First-principles data

Within r²SCAN, tetragonal Zn8Cu4Hf (space group I4/mmm) is found to have a formation energy per atom of -0.16 eV/atom.
Within r²SCAN, orthorhombic Rh14NiCo (space group Amm2) is found to have a formation energy per atom of 0.03 eV/atom.
cubic BiIrTi (space group F-43m) was studied in r²SCAN, where its formation energy per atom equals -0.56 eV/atom.
Within r²SCAN, hexagonal In2PdZr6 (space group P-62m) is found to have a formation energy per atom of -0.37 eV/atom.